Relaxed structures from a DFT study of these cases:
- B on Si's site with added H near the interface of nitrided SiO2 on the polar faces of 4H-SiC
- B on Si's site near the interface of nitrided SiO2 on the polar faces of 4H-SiC

They can include metastable forms and reference structures, such as a clean host or a free molecule. Learned potentials proposed many of the starting structures, and made any amorphous part.

A periodic cell (BC83H3N13O62Si121, net moment 1 μB), relaxed in r2SCAN:
283
Lattice="11.0972 0 0 -0.4268 11.089 0 -0.4669 -0.38 26.8402" pbc="T T T"
C 7.989 0.706 0.548
C 2.03 2.065 0.714
C 3.29 7.294 0.697
C 0.211 7.954 0.689
C 10.132 2.944 0.798
C 6.344 6.521 0.757
N 5.01 1.383 0.927
C 1.218 5.065 0.866
N 8.378 8.792 0.892
N 5.41 9.572 0.87
N 2.454 10.256 0.944
N 10.547 10.977 0.9
N 7.098 3.613 0.974
N 4.197 4.291 0.974
N 9.254 5.83 1.01
Si 9.732 1.14 1.311
Si 5.031 7.859 1.284
Si 1.998 8.557 1.334
Si 10.05 9.295 1.299
Si 7.107 10.013 1.26
Si 1.581 0.33 1.362
Si 6.685 1.907 1.355
Si 3.762 2.595 1.363
Si 0.767 3.338 1.425
Si 8.78 4.141 1.433
Si 5.846 4.783 1.438
Si 2.947 5.522 1.428
Si 8.052 7.082 1.407
Si 4.143 10.764 1.365
Si -0.155 6.257 1.469
C 9.688 1.139 3.216
C 6.716 1.861 3.247
C 4.997 7.78 3.202
C 1.996 8.505 3.232
C 10.13 9.246 3.214
C 7.133 10.035 3.191
C 1.582 0.385 3.252
C 3.718 2.598 3.259
C 0.749 3.341 3.292
C 8.835 4.093 3.301
C 5.861 4.835 3.303
C 2.886 5.572 3.296
C -0.115 6.296 3.32
C 7.985 7.064 3.282
C 4.146 10.739 3.252
Si 6.279 0.145 3.885
Si 3.292 0.875 3.892
Si 0.303 1.611 3.885
Si 8.413 2.357 3.895
Si 5.434 3.096 3.898
Si 2.458 3.837 3.911
Si 10.55 4.569 3.92
Si 7.562 5.335 3.924
Si 4.588 6.069 3.907
Si 1.595 6.795 3.911
Si 9.694 7.547 3.91
Si 6.703 8.304 3.864
Si 3.714 9.013 3.868
Si 0.726 9.745 3.877
Si 8.842 10.493 3.852
C 6.277 0.142 5.79
C 3.296 0.881 5.785
C 0.305 1.615 5.776
C 8.422 2.353 5.791
C 5.444 3.101 5.785
C 2.453 3.843 5.793
C 10.551 4.58 5.797
C 7.564 5.332 5.804
C 4.585 6.07 5.795
C 1.592 6.801 5.803
C 9.694 7.548 5.799
C 6.699 8.289 5.774
C 3.714 9.01 5.779
C 0.731 9.745 5.777
C 8.841 10.486 5.761
Si 1.587 0.379 6.394
Si 9.701 1.111 6.405
Si 6.714 1.864 6.419
Si 3.74 2.609 6.397
Si 0.737 3.347 6.395
Si 8.839 4.09 6.407
Si 5.859 4.831 6.42
Si 2.881 5.571 6.415
Si -0.124 6.313 6.412
Si 7.985 7.058 6.421
Si 4.999 7.791 6.419
Si 2.011 8.525 6.431
Si 10.124 9.27 6.422
Si 7.132 10.004 6.411
Si 4.139 10.735 6.422
C 1.593 0.382 8.273
C 9.709 1.101 8.293
C 6.716 1.865 8.31
C 3.754 2.616 8.269
C 0.734 3.353 8.269
C 8.833 4.094 8.281
C 5.856 4.83 8.31
C 2.882 5.573 8.296
C -0.13 6.317 8.29
C 7.988 7.054 8.316
C 4.996 7.785 8.312
C 2.006 8.529 8.335
C 10.13 9.276 8.322
C 7.129 10 8.306
C 4.13 10.732 8.328
Si 2.044 2.103 8.839
Si 8.001 0.631 8.941
Si 5.004 1.372 8.939
Si 10.1 2.842 8.866
Si 7.137 3.597 8.937
Si 4.152 4.336 8.943
Si 1.167 5.104 8.887
Si 9.272 5.81 8.936
Si 6.278 6.556 8.946
Si 8.42 8.784 8.945
Si -0.075 -0.095 8.976
Si 3.29 7.293 8.959
Si 0.294 8.027 8.96
Si 5.418 9.503 8.952
Si 2.406 10.262 8.992
C 2.097 2.231 10.656
C 10.09 2.835 10.715
C 8.022 0.629 10.837
C 5.004 1.365 10.833
C 7.143 3.597 10.832
C 1.165 5.123 10.752
C 9.273 5.801 10.84
C 6.281 6.554 10.843
C 8.423 8.794 10.841
C 0.034 -0.073 10.909
C 4.156 4.342 10.854
C 3.279 7.289 10.867
C 0.277 8.016 10.871
C 5.395 9.496 10.851
C 2.323 10.312 10.927
Si 0.724 3.348 11.147
Si 6.718 1.867 11.444
Si 8.868 4.06 11.443
Si 7.997 7.053 11.445
Si 9.762 1.132 11.455
Si 3.724 2.596 11.463
Si 5.875 4.826 11.483
Si 2.846 5.547 11.494
Si -0.124 6.277 11.501
Si 4.988 7.759 11.499
Si 1.973 8.504 11.505
Si 10.133 9.288 11.496
Si 7.115 10.006 11.461
Si 4.102 10.737 11.473
B 1.514 0.052 11.642
C 0.739 3.314 12.868
C 9.728 1.158 13.346
C 6.688 1.874 13.312
C 7.998 7.049 13.31
C 7.108 10.001 13.348
C 1.591 0.36 13.356
C 3.689 2.594 13.359
C 8.904 4.038 13.363
C 5.906 4.822 13.399
C 2.828 5.49 13.433
C 4.97 7.715 13.422
C 1.968 8.465 13.385
C 10.107 9.296 13.401
C 4.14 10.697 13.352
C -0.126 6.236 13.457
Si 0.378 1.794 13.846
Si 6.251 0.151 13.948
Si 8.409 2.347 13.934
Si 2.219 3.714 13.884
Si -0.368 4.354 13.908
Si 7.665 5.32 13.933
Si 3.685 8.973 13.937
Si 3.315 0.859 13.958
Si 5.42 3.114 13.989
Si 9.675 7.568 13.97
Si 6.699 8.257 13.98
Si 8.8 10.544 13.958
Si 4.554 5.954 14.061
Si 1.57 6.716 14.095
Si 0.717 9.725 14.067
C 0.757 3.247 15.183
O 7.957 5.443 15.548
H 6.712 8.252 15.461
O 3.601 0.953 15.596
O 8.374 2.183 15.574
O 3.491 8.939 15.562
O 8.534 10.731 15.592
N 6.278 0.401 15.692
O 4.553 5.675 15.703
N 9.505 7.768 15.682
N 5.35 3.09 15.751
N 0.737 9.43 15.822
N 1.637 6.793 15.874
Si 7.9 0.748 16.201
Si 5.015 1.446 16.279
H 0.749 3.209 16.272
Si 2.135 8.439 16.301
Si 8.99 6.311 16.443
Si 5.006 4.485 16.736
O 10.365 5.437 16.71
Si -0.621 8.774 16.705
Si 0.615 6.254 17.188
O 6.122 5.158 17.717
O 0.032 7.683 17.731
O 7.894 0.86 17.78
O 3.91 3.926 17.838
O 8.223 6.76 17.764
O 2.588 8.434 17.83
O 9.758 9.687 17.833
O 4.858 1.493 17.896
Si 6.871 6.336 18.53
O 1.164 5.656 18.616
O 5.951 7.663 18.699
O 0.27 0.647 18.837
Si 3.98 2.58 18.753
O 2.492 1.999 18.982
Si 10.002 10.464 19.225
Si 7.61 0.374 19.285
O 6.016 10.331 19.334
Si 2.462 8.857 19.369
O 2.071 10.427 19.391
Si 1.709 0.742 19.582
Si 5.528 8.825 19.75
O 8.991 -0.257 19.794
O 7.43 5.8 19.942
Si 0.679 6.375 20.031
O 3.939 8.766 20.006
O 7.407 1.725 20.145
O 10.138 6.21 20.118
O 1.423 7.839 20.099
O 4.628 2.786 20.211
O -0.386 9.803 20.566
Si 8.802 5.514 20.755
O 8.925 3.885 20.869
O 1.4 0.864 21.183
O 6.22 8.437 21.151
Si 7.914 2.703 21.345
O 1.19 5.652 21.394
Si 5.123 2.609 21.737
Si 0.199 10.666 21.836
O 6.541 3.381 21.903
O 5.435 1.068 22.156
O 8.573 6.134 22.221
O 7.584 10.422 22.162
O 8.646 1.831 22.503
Si 6.597 9.199 22.509
O 3.977 3.119 22.742
O 10.515 0.03 22.783
O 1.257 9.9 22.799
Si 8.96 0.321 23.005
Si 1.292 5.782 22.997
O 5.303 9.804 23.258
O 2.347 6.922 23.443
Si 5.275 0.235 23.536
Si 7.729 6.607 23.494
O 7.334 8.159 23.457
O 1.83 4.373 23.551
O 6.398 5.699 23.666
O -0.098 6.13 23.734
O 3.713 0.226 23.867
Si 3.184 3.659 24.033
Si 2.032 10.356 24.157
O 8.612 0.005 24.573
O 4.59 7.315 24.69
O 6.134 0.868 24.779
O 4.202 4.676 24.776
Si 5.297 5.859 24.828
O 8.635 6.533 24.811
Si 2.993 7.524 24.788
O 2.573 9.059 24.931
O 1.502 0.13 25.125
O 2.65 2.531 25.063
Si 10.126 6.052 25.096
O -0.054 2.159 25.207
O 8.27 2.366 25.348
Si 7.596 0.866 25.514
O 9.983 4.469 25.461
Si 1.424 1.653 25.678
Si 9.734 2.911 25.819
O 2.53 6.703 26.12
O -0.287 7.149 26.119
O 6.13 5.865 26.207
H 0.796 4.692 26.615

A periodic cell (BC83H3N13O62Si121, charge +1), relaxed in r2SCAN:
283
Lattice="11.0972 0 0 -0.4268 11.089 0 -0.4669 -0.38 26.8402" pbc="T T T"
C 7.982 0.702 0.545
C 2.024 2.06 0.713
C 3.282 7.288 0.692
C 0.206 7.947 0.684
C 10.126 2.94 0.796
C 6.338 6.514 0.754
N 5.002 1.378 0.928
C 1.212 5.059 0.866
N 8.372 8.787 0.891
N 5.402 9.568 0.869
N 2.447 10.251 0.945
N 10.54 10.972 0.9
N 7.091 3.607 0.976
N 4.19 4.285 0.977
N 9.247 5.824 1.011
Si 7.1 10.01 1.25
Si 9.724 1.137 1.303
Si 6.678 1.902 1.349
Si 5.025 7.854 1.275
Si 1.99 8.553 1.329
Si 10.043 9.29 1.291
Si 1.573 0.327 1.355
Si 3.753 2.588 1.358
Si 0.761 3.331 1.421
Si 8.774 4.135 1.428
Si 5.838 4.776 1.435
Si 2.941 5.514 1.425
Si 8.046 7.076 1.402
Si 4.136 10.759 1.359
Si -0.161 6.249 1.464
C 9.681 1.133 3.213
C 6.706 1.856 3.247
C 4.99 7.772 3.197
C 1.99 8.497 3.231
C 10.123 9.239 3.211
C 7.126 10.028 3.187
C 1.575 0.378 3.251
C 3.71 2.591 3.261
C 0.743 3.334 3.293
C 8.829 4.087 3.301
C 5.853 4.827 3.306
C 2.879 5.563 3.297
C -0.122 6.287 3.32
C 7.977 7.056 3.281
C 4.139 10.733 3.251
Si 8.834 10.488 3.842
Si 6.273 0.14 3.877
Si 3.284 0.871 3.889
Si 0.295 1.606 3.88
Si 8.404 2.352 3.888
Si 5.421 3.088 3.9
Si 2.45 3.829 3.911
Si 10.545 4.56 3.92
Si 7.554 5.328 3.919
Si 4.58 6.063 3.902
Si 1.588 6.787 3.906
Si 9.687 7.539 3.904
Si 6.696 8.298 3.857
Si 3.707 9.007 3.862
Si 0.718 9.741 3.87
C 6.273 0.135 5.784
C 3.288 0.873 5.789
C 0.298 1.606 5.776
C 8.411 2.347 5.786
C 5.428 3.09 5.797
C 2.446 3.833 5.801
C 10.549 4.566 5.805
C 7.556 5.322 5.805
C 4.58 6.062 5.794
C 1.587 6.792 5.801
C 9.688 7.537 5.796
C 6.694 8.28 5.77
C 3.71 9.003 5.774
C 0.725 9.736 5.774
C 8.835 10.477 5.755
Si 1.579 0.372 6.391
Si 9.691 1.104 6.393
Si 6.706 1.855 6.415
Si 3.72 2.597 6.417
Si 0.738 3.33 6.407
Si 8.833 4.081 6.403
Si 5.851 4.822 6.42
Si 2.877 5.564 6.413
Si -0.127 6.303 6.408
Si 7.978 7.048 6.415
Si 4.994 7.783 6.414
Si 2.008 8.515 6.423
Si 10.118 9.259 6.413
Si 7.126 9.995 6.403
Si 4.137 10.727 6.413
C 1.584 0.362 8.271
C 9.697 1.097 8.279
C 6.708 1.859 8.309
C 3.726 2.6 8.31
C 0.739 3.33 8.298
C 8.828 4.087 8.279
C 5.847 4.82 8.313
C 2.879 5.564 8.296
C -0.132 6.306 8.288
C 7.982 7.044 8.313
C 4.992 7.777 8.309
C 2.005 8.517 8.325
C 10.121 9.262 8.313
C 7.125 9.992 8.301
C 4.134 10.727 8.315
Si 7.993 0.62 8.936
Si 5.001 1.359 8.947
Si 2.029 2.054 8.925
Si 10.094 2.83 8.865
Si 7.133 3.589 8.936
Si 1.169 5.093 8.889
Si 9.27 5.803 8.931
Si 6.273 6.545 8.945
Si 8.416 8.771 8.943
Si 5.417 9.493 8.948
Si -0.093 -0.107 8.967
Si 4.146 4.324 8.955
Si 3.29 7.284 8.959
Si 0.296 8.019 8.956
Si 2.42 10.246 8.982
C 10.088 2.828 10.714
C 1.171 5.091 10.748
C 8.01 0.627 10.832
C 5.001 1.366 10.838
C 2.029 1.924 10.813
C 7.142 3.597 10.831
C 9.274 5.798 10.834
C 6.273 6.547 10.842
C 8.425 8.792 10.836
C 5.399 9.491 10.848
C 0.017 -0.074 10.875
C 4.136 4.318 10.862
C 3.273 7.287 10.864
C 0.279 8.011 10.861
C 2.358 10.295 10.886
Si 0.723 3.318 11.142
Si 9.75 1.131 11.445
Si 8.864 4.067 11.445
Si 7.992 7.058 11.445
B 1.555 0.422 11.491
Si 6.709 1.875 11.453
Si 3.679 2.576 11.486
Si 5.859 4.821 11.491
Si 2.838 5.548 11.502
Si -0.122 6.276 11.497
Si 4.977 7.761 11.505
Si 1.963 8.541 11.499
Si 10.144 9.314 11.488
Si 7.113 10.005 11.466
Si 4.094 10.745 11.474
C 0.776 3.3 12.866
C 9.741 1.159 13.335
C 6.698 1.879 13.315
C 8.008 7.054 13.305
C 7.112 10.004 13.348
C 1.607 0.398 13.384
C 3.706 2.608 13.379
C 8.922 4.038 13.356
C 5.917 4.827 13.4
C 2.834 5.503 13.434
C -0.114 6.239 13.444
C 4.974 7.721 13.422
C 1.973 8.483 13.374
C 10.118 9.308 13.388
C 4.141 10.71 13.354
Si 0.391 1.803 13.862
Si 8.42 2.351 13.938
Si 2.231 3.733 13.904
Si -0.358 4.375 13.912
Si 7.675 5.329 13.935
Si 3.684 8.987 13.938
Si 6.254 0.158 13.959
Si 3.315 0.88 13.993
Si 5.431 3.125 14.008
Si 9.683 7.586 13.967
Si 6.703 8.261 13.985
Si 8.808 10.547 13.958
Si 4.559 5.963 14.071
Si 1.575 6.739 14.098
Si 0.727 9.766 14.054
C 0.742 3.29 15.177
O 7.974 5.447 15.543
H 6.718 8.25 15.465
O 3.624 0.965 15.621
O 8.395 2.186 15.573
O 3.493 8.952 15.559
O 8.547 10.737 15.587
N 6.295 0.41 15.697
O 4.557 5.676 15.705
N 9.511 7.781 15.672
N 5.375 3.099 15.762
N 0.74 9.447 15.809
N 1.644 6.811 15.868
Si 7.918 0.752 16.21
Si 5.039 1.458 16.301
H 0.711 3.257 16.266
Si 2.135 8.461 16.303
Si 9.002 6.324 16.443
Si 5.019 4.494 16.75
O 10.379 5.451 16.694
Si -0.616 8.794 16.7
Si 0.625 6.269 17.189
O 6.138 5.173 17.714
O 0.038 7.699 17.72
O 7.91 0.871 17.785
O 3.92 3.933 17.841
O 8.235 6.773 17.759
O 2.59 8.449 17.828
O 9.76 9.702 17.826
O 4.886 1.51 17.914
Si 6.884 6.351 18.534
O 1.17 5.668 18.611
O 5.965 7.677 18.691
O 0.286 0.652 18.83
Si 3.993 2.591 18.768
O 2.507 2.004 18.985
Si 10.013 10.474 19.224
Si 7.621 0.384 19.294
O 6.028 10.341 19.332
Si 2.472 8.866 19.373
O 2.086 10.435 19.396
Si 1.72 0.748 19.587
Si 5.54 8.835 19.748
O 9.005 -0.245 19.796
O 7.444 5.809 19.94
Si 0.689 6.381 20.034
O 3.952 8.77 20
O 7.415 1.736 20.149
O 10.148 6.216 20.117
O 1.433 7.843 20.096
O 4.637 2.809 20.223
O -0.375 9.805 20.558
Si 8.813 5.521 20.759
O 8.934 3.894 20.874
O 6.233 8.441 21.147
O 1.403 0.868 21.185
Si 7.925 2.711 21.353
O 1.201 5.653 21.393
Si 5.133 2.616 21.747
Si 0.205 10.666 21.833
O 6.553 3.384 21.917
O 5.436 1.07 22.154
O 8.577 6.144 22.222
O 7.58 10.433 22.162
O 8.66 1.836 22.507
Si 6.6 9.205 22.507
O 10.519 0.022 22.781
O 3.987 3.12 22.754
O 1.262 9.898 22.796
Si 8.967 0.323 23.004
Si 1.299 5.78 22.997
O 5.298 9.802 23.25
O 2.356 6.918 23.444
Si 5.273 0.233 23.53
Si 7.73 6.615 23.493
O 7.337 8.169 23.46
O 1.832 4.371 23.553
O 6.396 5.71 23.666
O -0.093 6.129 23.732
O 3.713 0.225 23.869
Si 3.187 3.661 24.038
Si 2.032 10.354 24.155
O 8.619 0.009 24.574
O 4.591 7.318 24.717
O 6.132 0.864 24.776
O 4.2 4.68 24.785
Si 5.298 5.86 24.83
O 8.635 6.535 24.811
Si 2.992 7.524 24.79
O 2.568 9.057 24.936
O 1.501 0.128 25.125
O 2.649 2.533 25.071
Si 10.126 6.051 25.088
O -0.058 2.158 25.206
O 8.262 2.369 25.35
Si 7.594 0.865 25.505
O 9.981 4.47 25.463
Si 1.421 1.651 25.672
Si 9.73 2.911 25.813
O 2.518 6.7 26.121
O -0.289 7.145 26.119
O 6.136 5.854 26.21
H 0.789 4.686 26.616

A periodic cell (BC83H3N13O62Si121, net moment 1 μB), relaxed in HSE06:
283
Lattice="11.0972 0 0 -0.4268 11.089 0 -0.4669 -0.38 26.8402" pbc="T T T"
C 7.988 0.705 0.557
C 2.029 2.065 0.732
C 3.286 7.296 0.704
C 0.203 7.949 0.693
C 10.128 2.944 0.819
C 6.335 6.523 0.768
N 5.005 1.381 0.946
C 1.213 5.064 0.884
N 8.371 8.79 0.91
N 5.404 9.57 0.89
N 10.542 10.973 0.918
N 7.093 3.613 0.994
N 4.193 4.289 0.996
N 9.245 5.828 1.031
N 2.449 10.253 0.962
Si 9.728 1.137 1.325
Si 5.024 7.859 1.306
Si 1.99 8.553 1.346
Si 10.043 9.291 1.313
Si 7.102 10.011 1.274
Si 1.576 0.327 1.376
Si 6.681 1.906 1.367
Si 3.759 2.594 1.383
Si 0.764 3.337 1.442
Si 2.944 5.521 1.444
Si 8.044 7.081 1.424
Si 4.138 10.762 1.383
Si 8.773 4.141 1.452
Si 5.84 4.783 1.456
Si -0.163 6.254 1.485
C 9.68 1.137 3.225
C 4.99 7.778 3.216
C 1.99 8.5 3.24
C 10.122 9.242 3.222
C 7.126 10.034 3.2
C 1.576 0.383 3.261
C 6.708 1.86 3.256
C 3.712 2.597 3.274
C 0.744 3.339 3.306
C 8.828 4.092 3.317
C 5.853 4.834 3.319
C 2.88 5.57 3.309
C -0.123 6.292 3.333
C 7.975 7.061 3.296
C 4.14 10.737 3.265
Si 6.274 0.145 3.891
Si 3.286 0.875 3.898
Si 0.296 1.61 3.89
Si 8.404 2.357 3.901
Si 5.425 3.094 3.911
Si 2.452 3.834 3.924
Si 10.544 4.565 3.934
Si 7.553 5.334 3.937
Si 4.58 6.068 3.92
Si 1.588 6.791 3.92
Si 9.686 7.542 3.917
Si 6.695 8.303 3.874
Si 3.706 9.01 3.875
Si 0.718 9.74 3.878
Si 8.835 10.49 3.856
C 6.273 0.142 5.79
C 3.289 0.879 5.786
C 0.294 1.613 5.775
C 8.408 2.355 5.791
C 5.43 3.098 5.798
C 2.445 3.84 5.805
C 10.545 4.573 5.81
C 7.552 5.33 5.815
C 4.576 6.069 5.805
C 1.584 6.795 5.807
C 9.683 7.54 5.802
C 6.69 8.288 5.78
C 3.706 9.009 5.78
C 0.722 9.737 5.77
C 8.831 10.483 5.76
Si 1.578 0.374 6.376
Si 9.686 1.114 6.392
Si 6.703 1.863 6.423
Si 3.725 2.604 6.412
Si 0.732 3.339 6.407
Si 8.829 4.088 6.411
Si 5.847 4.829 6.431
Si 2.872 5.568 6.424
Si -0.131 6.308 6.416
Si 7.973 7.056 6.426
Si 4.989 7.79 6.426
Si 2.003 8.518 6.423
Si 10.113 9.262 6.41
Si 7.124 10.003 6.414
Si 4.137 10.735 6.413
C 1.58 0.37 8.239
C 9.686 1.109 8.269
C 6.703 1.866 8.312
C 3.73 2.608 8.291
C 0.732 3.34 8.286
C 8.822 4.094 8.282
C 5.84 4.827 8.319
C 2.872 5.569 8.303
C -0.136 6.312 8.292
C 7.975 7.053 8.318
C 4.985 7.786 8.316
C 2 8.519 8.32
C 10.115 9.264 8.303
C 7.12 10.001 8.308
C 4.134 10.735 8.31
Si -0.114 -0.099 8.909
Si 7.987 0.634 8.938
Si 4.994 1.372 8.943
Si 2.029 2.078 8.863
Si 10.089 2.843 8.862
Si 7.126 3.598 8.938
Si 1.158 5.093 8.895
Si 9.262 5.811 8.933
Si 6.264 6.555 8.949
Si 8.409 8.783 8.944
Si 2.421 10.247 8.933
Si 4.134 4.329 8.956
Si 3.28 7.29 8.963
Si 0.287 8.026 8.95
Si 5.41 9.505 8.955
C 2.011 1.939 10.733
C 10.081 2.841 10.709
C 0.021 -0.059 10.823
C 8.016 0.637 10.832
C 4.998 1.373 10.838
C 7.133 3.603 10.829
C 1.16 5.075 10.757
C 9.265 5.808 10.831
C 6.263 6.556 10.843
C 8.426 8.807 10.837
C 4.118 4.312 10.864
C 3.257 7.301 10.869
C 0.274 8.011 10.854
C 5.381 9.507 10.857
C 2.322 10.33 10.863
B 1.588 0.386 10.97
Si 0.737 3.274 11.14
Si 9.767 1.144 11.425
Si 6.711 1.876 11.44
Si 8.862 4.069 11.43
Si 7.99 7.064 11.433
Si 3.669 2.556 11.468
Si 5.849 4.821 11.476
Si 2.83 5.549 11.489
Si -0.123 6.269 11.481
Si 4.97 7.767 11.496
Si 1.951 8.549 11.485
Si 10.161 9.314 11.467
Si 7.111 10.014 11.455
Si 4.083 10.76 11.469
C 0.751 3.297 12.87
C 9.737 1.172 13.323
C 6.686 1.89 13.308
C 8.904 4.054 13.344
C 7.995 7.066 13.297
C 7.106 10.018 13.34
C 3.677 2.604 13.392
C 5.899 4.836 13.385
C 2.819 5.509 13.423
C -0.132 6.254 13.428
C 4.959 7.731 13.417
C 1.952 8.505 13.379
C 10.12 9.321 13.386
C 4.112 10.727 13.373
Si 6.255 0.17 13.949
Si 8.414 2.358 13.91
Si 2.209 3.743 13.888
Si -0.372 4.39 13.874
Si 7.661 5.334 13.911
Si 3.67 8.988 13.939
Si 8.809 10.559 13.936
C 1.562 0.442 13.968
Si 0.337 1.851 13.954
Si 5.424 3.133 13.988
Si 4.547 5.967 14.05
Si 9.675 7.586 13.95
Si 6.694 8.272 13.966
Si 3.351 0.905 14.107
Si 1.557 6.733 14.08
Si 0.702 9.724 14.14
C 0.714 3.363 15.183
H 6.712 8.268 15.446
O 7.948 5.449 15.526
O 8.426 2.192 15.55
O 3.47 8.921 15.562
O 8.585 10.738 15.574
N 6.344 0.424 15.691
O 3.718 0.996 15.709
O 4.547 5.677 15.69
N 9.507 7.761 15.668
N 5.42 3.127 15.751
N 1.62 6.762 15.864
N 0.731 9.37 15.868
Si 7.965 0.759 16.183
Si 5.139 1.498 16.324
H 0.685 3.347 16.27
Si 2.132 8.391 16.308
Si 8.985 6.304 16.422
Si 5.022 4.507 16.73
O 10.346 5.421 16.699
Si -0.629 8.736 16.729
Si 0.599 6.224 17.183
O 6.12 5.189 17.717
O 8.227 6.762 17.744
O 0.012 7.639 17.747
O 7.955 0.876 17.762
O 3.93 3.928 17.826
O 2.602 8.355 17.83
O 5.007 1.564 17.941
O 9.767 9.663 17.852
Si 6.884 6.355 18.525
O 1.149 5.625 18.613
O 5.976 7.685 18.692
O 0.297 0.639 18.81
Si 4.025 2.592 18.753
O 2.559 1.941 18.915
Si 10.021 10.471 19.223
Si 7.636 0.39 19.26
O 6.046 10.344 19.3
O 2.069 10.384 19.343
Si 2.479 8.823 19.354
Si 1.745 0.715 19.537
Si 5.549 8.849 19.733
O 9.015 -0.23 19.785
O 7.445 5.817 19.933
Si 0.683 6.358 20.027
O 3.96 8.779 19.983
O 7.408 1.729 20.129
O 10.145 6.203 20.13
O 1.442 7.813 20.094
O 4.593 2.818 20.239
O -0.371 9.826 20.57
O 8.92 3.882 20.848
Si 8.805 5.509 20.752
O 1.453 0.864 21.137
O 6.235 8.474 21.137
Si 7.909 2.705 21.33
O 1.187 5.65 21.401
Si 5.12 2.623 21.748
Si 0.224 10.704 21.822
O 6.542 3.388 21.885
O 5.436 1.084 22.168
O 8.567 6.105 22.226
O 7.643 10.41 22.167
O 8.629 1.839 22.496
Si 6.63 9.211 22.5
O 10.546 0.106 22.759
O 3.995 3.127 22.773
O 1.265 9.941 22.802
Si 8.986 0.343 23.002
Si 1.291 5.777 23.003
O 5.345 9.825 23.253
O 7.344 8.147 23.435
Si 5.296 0.243 23.543
O 1.839 4.37 23.545
Si 7.732 6.597 23.495
O 2.335 6.918 23.459
O 6.399 5.702 23.691
O -0.094 6.114 23.753
O 3.74 0.215 23.889
Si 3.189 3.669 24.049
Si 2.04 10.37 24.164
O 8.638 0.028 24.569
O 4.58 7.323 24.681
O 6.155 0.87 24.785
O 4.195 4.692 24.793
Si 5.29 5.873 24.841
O 8.641 6.536 24.809
Si 2.986 7.528 24.796
O 2.553 9.058 24.928
O 1.518 0.148 25.134
O 2.65 2.547 25.082
Si 10.126 6.052 25.11
O -0.046 2.175 25.233
O 8.28 2.369 25.367
Si 7.614 0.868 25.52
O 9.979 4.476 25.491
Si 1.43 1.665 25.696
Si 9.739 2.917 25.844
O 2.544 6.722 26.14
O -0.298 7.144 26.142
O 6.104 5.889 26.228
H 0.786 4.691 26.635
